Simulation summary

When ordered Hf2In0.5Al0.5 (space group P-6m2, #187) is calculated with HSE06 (remark: without LO-TO splitting), the highest zone-center phonon is 273 cm-1. We ran HSE06 on Zr4CdGa (space group I422) (+1% uniaxial strain along [110]) (remark: without LO-TO splitting) and found that its highest zone-center phonon is 270 cm-1. We ran PBEsol on ordered In0.5Al0.25Ga0.25S (space group I-42m, #121) (remark: without LO-TO splitting) and found that its highest zone-center phonon is 446 cm-1. We ran BEEF-vdW on WMoS4 (space group P-6m2) (-3% uniaxial strain along [11-20], other dimensions held) (remark: without LO-TO splitting) and found that its highest zone-center phonon is 461 cm-1. We ran PET-OMAD-S (machine-learned potential) on scandium selenide (Sc2Se3) (space group R-3c, #167) (remark: without LO-TO splitting) and found that its highest zone-center phonon is 291 cm-1. We ran PET-OMat-S (machine-learned potential) on zirconium chromium nitride (ZrCrN) (space group P4/nmm, #129) (remark: without LO-TO splitting) and found that its highest zone-center phonon is 516 cm-1. When TiPtCu4 intermetallic (space group F-43m, #216) (under +3% shear between [110] and [001]) is calculated with r2SCAN (remark: without LO-TO splitting), the highest zone-center phonon is 387 cm-1. We ran MACE-MPA-0 (machine-learned potential) on titanium niobium carbide (TiNbC2) (space group Pmm2, #25) (remark: without LO-TO splitting) and found that its highest zone-center phonon is 509 cm-1.